Computed values

| Formula | Space group | System | Functional | Result |
|---|---|---|---|---|
| Hf₂Zn₂N (hafnium zinc nitride) | P3̄m1 | (0001) facet | DFT (r2SCAN) | work function 4.26 eV |
| Pb₂BiO₂I₂F | P4/nmm | - | hybrid DFT (HSE06) | theoretical band gap 0.60 eV |
| NiCu₁₀ZnGe₄ (nickel copper zinc germanide) | P2₁/m | (101̄) facet, no spin | DFT (r2SCAN) | surface energy 1.08 J/m2 |
| CaCN₂ (calcium cyanamide) | R3̄m | - | hybrid DFT (HSE06) | magnetic moment 0.00 μB/atom |
| Li₃Cu₂Al₅Se₄S₆ | C222 | - | hybrid DFT (HSE06) | volume 20.4 Å³/atom |
| AuHf₂(PO₄)₃ | C2 | - | DFT (r2SCAN) | theoretical band gap 3.62 eV |
| Ta3Au4 | P4/nmm | - | DFT (r2SCAN) | volume 17.6 Å³/atom |
| SrCaAlTaO₆ | I4̄ | - | DFT (r2SCAN) | density 6.25 g/cm³; energy above competing phases 17 meV/atom; cohesive energy 6.60 eV/atom |
| hexagonal zirconium monoxide | - | (101̄1) facet | DFT (r2SCAN) | work function 3.14 eV |
| MoO₂Cl₂ (molybdenum dichloride dioxide) | Cmc2₁ | - | r2SCAN+rVV10 | volume 20.4 Å³/atom |
| CsRuIr₂As₃ (cesium ruthenium iridium arsenide) | P2₁/m | (001) facet | DFT (r2SCAN) | surface energy 0.18 J/m2 |
| KNaLa₂V₂O₈ | P4/nmm | (001) facet | DFT (r2SCAN) | surface energy 0.18 J/m2 |
| GaOF | Pnma | - | r2SCAN+rVV10 | bulk modulus 121 GPa |
| CsHf4Ti2Si10Te2 | Amm2 | - | r2SCAN+rVV10 | elongation of the equilibrium shape 1.06; flatness of the equilibrium shape 3.67; share of the equilibrium shape on its main form of face 66 %; mean surface energy of the equilibrium shape 0.72 J/m²; formation energy of a 5 nm particle -0.523 eV per atom; sphericity of the equilibrium shape 0.68 |
| ZrMoCo₂Si₂ (zirconium molybdenum cobalt silicide) | Pmn2₁ | - | r2SCAN+rVV10 | shear modulus 130 GPa; Young's modulus 326 GPa |
| ordered Mg₀.₇₅Zn₀.₂₅O | P4/mmm | - | hybrid DFT (HSE06) | theoretical least direct gap 5.38 eV |